- Hf2W2N3 (Imm2), biaxially strained by -3% in the (010) plane: r2SCAN density of states N(E) averaged over approximately E_F ± 0.2 eV 0.428 states/eV per atom, strain energy 51.26 meV per atom, average in-plane stress (tensile positive) -24.60 GPa
- Pt4CoAl5 (P4/mmm): PBEsol+SOC density of states N(E) averaged over approximately E_F ± 0.2 eV 0.388 states/eV per atom, largest single-site spin moment (m_max) 0.663 Bohr magnetons, maximum magnitude of the site-projected orbital moment 0.028 Bohr magnetons
- Hf3NiO (Cmcm): HSE06 density of states N(E) averaged over approximately E_F ± 0.2 eV 0.442 states/eV per atom
- SnSe2 (R-3m): vdW-DF-cx density of states N(E) averaged over approximately E_F ± 0.2 eV 0.225 states/eV per atom, avg. Fermi velocity v_F 3.095 10⁵ m/s
- AgSn2Te3 (Immm): v2-sregTM density of states N(E) averaged over approximately E_F ± 0.2 eV 0.395 states/eV per atom
- Rb3CrS4 (I-43m): PBEsol density of states N(E) averaged over approximately E_F ± 0.2 eV 0.531 states/eV per atom, spin polarization P close to the Fermi level 99.92 %, largest single-site spin moment (m_max) 0.977 Bohr magnetons
- AuSbTe2 (Amm2): mBEEF density of states N(E) averaged over approximately E_F ± 0.2 eV 0.380 states/eV per atom, avg. Fermi velocity v_F 9.412 10⁵ m/s
- YMnFeGe2 (I-4m2), biaxially strained by +1.5% in the (001) plane, cell otherwise fixed: HISS density of states N(E) averaged over approximately E_F ± 0.2 eV 0.327 states/eV per atom, spin polarization P close to the Fermi level -25.28 %, largest single-site spin moment (m_max) 3.826 Bohr magnetons
- MoB-type WB, biaxially strained by +1% in the (110) plane: LDA density of states N(E) averaged over approximately E_F ± 0.2 eV 0.308 states/eV per atom
- MnCoNbSi2 (I-4m2): SOGGA (remark: not the ground state) density of states N(E) averaged over approximately E_F ± 0.2 eV 0.874 states/eV per atom, spin polarization P close to the Fermi level -53.57 %, largest single-site spin moment (m_max) 1.734 Bohr magnetons
- Mo4GaC2P (P-6m2): SCAN density of states N(E) averaged over approximately E_F ± 0.2 eV 0.556 states/eV per atom
- HfCoNiSi2 (Cccm), biaxially strained by +2.4% in the (001) plane: SCAN density of states N(E) averaged over approximately E_F ± 0.2 eV 0.567 states/eV per atom
- Zn2GaMg (Pmma), uniaxial [001] strain of -2%: HSE06 density of states N(E) averaged over approximately E_F ± 0.2 eV 0.271 states/eV per atom, strain energy 2.000 meV per atom, uniaxial tensile stress (negative in compression) -1.389 GPa
- Ta2Al3 (Cmcm): LDA density of states N(E) averaged over approximately E_F ± 0.2 eV 0.575 states/eV per atom
- Y4CdAuZn2 (Pmm2): vdW-DF3-opt1 density of states N(E) averaged over approximately E_F ± 0.2 eV 0.925 states/eV per atom
- AuAl8 (I4/mmm), biaxially strained by +0.75% in the (100) plane: WC density of states N(E) averaged over approximately E_F ± 0.2 eV 0.332 states/eV per atom
- AgCu2Bi4 (R-3m): r2SCAN+SOC (remark: doubtful: it relaxed to a cell whose proportions differ from the given one's by over 8%) density of states N(E) averaged over approximately E_F ± 0.2 eV 0.469 states/eV per atom
- BaCrS2 (P4/nmm), biaxially strained by -1.5% in the (001) plane: r2SCAN+SOC density of states N(E) averaged over approximately E_F ± 0.2 eV 0.116 states/eV per atom, largest single-site spin moment (m_max) 3.609 Bohr magnetons, maximum magnitude of the site-projected orbital moment 0.018 Bohr magnetons
- Ba2Pd4AuP3 (P-4m2): r2SCAN density of states N(E) averaged over approximately E_F ± 0.2 eV 0.490 states/eV per atom
- MoCo4Al5 (P4/mmm), biaxially strained by +2.4% in the (001) plane: rev-vdW-DF2 density of states N(E) averaged over approximately E_F ± 0.2 eV 0.717 states/eV per atom
- Sb2Au2Sn (P3m1): PBEsol+D3(BJ) density of states N(E) averaged over approximately E_F ± 0.2 eV 0.472 states/eV per atom
- PdPt4 (C2/m), P = 12 GPa: HSE06 density of states N(E) averaged over approximately E_F ± 0.2 eV 1.206 states/eV per atom
- Ag5Al4 (Immm): WC density of states N(E) averaged over approximately E_F ± 0.2 eV 0.366 states/eV per atom
- HfZr4C4N (I4/mmm): SCAN density of states N(E) averaged over approximately E_F ± 0.2 eV 0.146 states/eV per atom
- Ti2Te3 (R-3): LDA density of states N(E) averaged over approximately E_F ± 0.2 eV 0.771 states/eV per atom
- CrS (P63/mmc), biaxially strained by -1.2% in the (0001) plane: PBEsol+SOC density of states N(E) averaged over approximately E_F ± 0.2 eV 0.723 states/eV per atom, largest single-site spin moment (m_max) 2.264 Bohr magnetons, maximum magnitude of the site-projected orbital moment 0.020 Bohr magnetons [experimental value: unstrained CrS (C2/c): ordered moment = 3.4 μB (for Cr, 77 K)]
- Ba2Pt6Si (C2/m): HISS density of states N(E) averaged over approximately E_F ± 0.2 eV 0.177 states/eV per atom
- MnTe2 (R-3m): rMS-RPBEl density of states N(E) averaged over approximately E_F ± 0.2 eV 0.419 states/eV per atom, spin polarization P close to the Fermi level 64.79 %, largest single-site spin moment (m_max) 3.379 Bohr magnetons [experimental value: MnTe2 (pyrite, Pa-3): ordered moment = 5 μB (for Mn)]
- BaLaMn2S5 (P4/mmm), P = 2 GPa: PBEsol density of states N(E) averaged over approximately E_F ± 0.2 eV 0.414 states/eV per atom, spin polarization P close to the Fermi level -23.73 %, largest single-site spin moment (m_max) 3.541 Bohr magnetons, E_MCA (positive: easy axis, negative: easy plane) 0.012 meV per atom, E_MCA/V (easy axis positive) 0.097 MJ/m³, m_L (most magnetic element) 0.007 Bohr magnetons
- CrAs2Se6 (R3): LDA density of states N(E) averaged over approximately E_F ± 0.2 eV 0.600 states/eV per atom, largest single-site spin moment (m_max) 2.684 Bohr magnetons
- Ta5V2 (R-3m): r2SCAN density of states N(E) averaged over approximately E_F ± 0.2 eV 1.402 states/eV per atom
- TiMnTe4 (C2/m): LDA density of states N(E) averaged over approximately E_F ± 0.2 eV 0.610 states/eV per atom, spin polarization P close to the Fermi level 21.26 %, largest single-site spin moment (m_max) 3.033 Bohr magnetons